Calculations on a Zr atom (bonded to 4 I, and to O of the surface) of intact adsorbed ZrI4 on α-cristobalite SiO2(101) with 4.9 single silanols per nm² (coverage 0.61 per nm²) with PBEsol ΔSCF on r²SCAN+rVV10 geometries (remark: its lab check passed, but had no case like this; its calibration, in a metal, may not carry over; less sure for a transition metal in a compound) yield an EB(Zr 3d5/2) (adsorbate-free surface E_vac = 0, calibrated to one experimental line) of 187.05 eV.
With r²SCAN with HSE06 band edges, we obtain for interstitial Si in B4C in Cm (remark: a lower state may be missing; an unsure finite-size correction; the host's gap may be too narrow) a (+4/+2) level relative to the valence band maximum of 0.79 eV and a (+4/+2) level's depth below the conduction band minimum of 3.01 eV.
Calculations on the product complex for the gas-phase protonolysis reaction Rh(CH₂CHCH₂)(CO)₂ + CH₃OH → Rh(CH₃O)(CO)₂ + CH₃CHCH₂ (singlet state) with PW6B95-D3(BJ)//ωB97X-D3(BJ) (remark: not checked against measurements) yield a relative enthalpy at 298 K (vs. separated reactants) of 8.9 kJ/mol.
Calculations on N on O's site in amorphous In-Ga oxide (In:Ga = 2:1) (at an O site originally bonded to In at 2.12 Å, In at 2.15 Å, In at 2.24 Å, In at 2.26 Å) with DFT (r2SCAN) (remark: a learned potential made the glass; not checked against measurements, and a related check on crystals missed; a single hole may be bound too weakly; one site in one model) yield a donor ionization energy (+1/0) of 0.18 eV, a (0/−1) level's depth below the conduction band minimum of 0.25 eV, a (+1/0) level relative to the valence band maximum of 1.20 eV and an acceptor ionization energy (0/−1) of 1.13 eV.
With HSE06 (relaxed in HSE06), we obtain for V_O in amorphous In-Zn-O (In:Zn = 1:1 at. ratio) (number of atoms: 162, sample index: 7) (remark: a learned potential made the glass; not checked against measurements; corrected for the glass's own relaxation) a long-range migration barrier from the lowest-energy site, charge state +2 of 1.43 eV.
Calculations on SiF₃CH₃* → CH₃* + SiF₃* on Ni-terminated δ-Ni₂Si(100) (b < a < c) with RPBE//rev-vdW-DF2 (remark: not checked against measurements) yield a ΔEr (each adsorbed species calculated separately) of 0.09 eV.
With ωB97M-V//ωB97X-D3(BJ), we obtain for the VOCl₃···N₂H₄ reactant complex on the gas-phase addition pathway to V(NH₂NH)(OH)Cl₃ (singlet state) (remark: not checked against measurements) a relative enthalpy at 298 K (vs. separated reactants) of -70.3 kJ/mol.
With ωB97M-V//ωB97X-D3(BJ), we obtain for the gas-phase dissociative ionization e⁻ + Mo(EtCp)(CO)(NO) → Mo(EtCp)(NO) + CO⁺ + 2 e⁻ (remark: not checked against measurements; the double hybrid and the other functionals disagree; a ground state's spin is unsure) a thermodynamic energy threshold E_thr at 0 K of 16.13 eV.